Within optB88-vdW//r²SCAN+rVV10, an inhibitor layer of phenylphosphonic acid (bound by PhPO3H2 → PC6H6O3* + ½ H2) on clean Cu(111) surface (in-plane cell area 1.48 nm²) (remark: r2SCAN+rVV10 missed its lab check on layers' densities and losses) is found to have a differential reaction energy per molecule between coverages of 0 and 0.7 nm⁻² of -1.37 eV, a differential reaction energy per molecule between coverages of 0.7 and 1.3 nm⁻² of -1.61 eV, a differential reaction energy per molecule between coverages of 1.3 and 2 nm⁻² of -1.88 eV, a differential reaction energy per molecule between coverages of 2 and 2.7 nm⁻² of -1.81 eV, a differential reaction energy per molecule between coverages of 2.7 and 3.4 nm⁻² of -1.87 eV and a differential reaction energy per molecule between coverages of 3.4 and 4 nm⁻² of -1.81 eV.